Computed values

Crystal & Space group & Functional & Smallest principal plasma frequency ħω_p [eV] & Intermediate-to-maximum principal plasma frequency ratio & Planar-surface αs [%] & Luminous transmittance in daylight (10 nm film) [%] & Q_LSP (−ε′/ε″) at 633 nm & Reflectivity at 633 nm [%] \\
\hline
cubic BaFeO3 & Pm-3m & r²SCAN & 3.31 & 1 & 58 & 36 & 0.00 & 36 \\